Calculated properties

crystal & system & method & remark & initial-state contribution to the O 1s binding energy shift from the average over O atoms in the defect-free film [eV] & change in the atom's initial-state O 1s binding energy on introducing the defect [eV] \\
\hline
amorphous InGaZnO$_4$ quenched at 270 K/ps & O atom (bonded to 1 In and 2 Ga; 3.00 Å from the defect) at an O vacancy holding two H (charge +2; as one H on metal and a hydroxyl; the missing O was bonded to 2 In, 1 Ga and 1 Zn; nearest metals Ga at 1.7 Å, Zn at 2.2 Å, In at 2.3 Å, In at 2.3 Å and In at 3.7 Å) & r²SCAN & not checked against measurements; a learned potential made the glass; without the cell's charged background, about 0.2 eV higher per unit of positive charge; with the core hole its sign may differ & 0.71 & 0.30 \\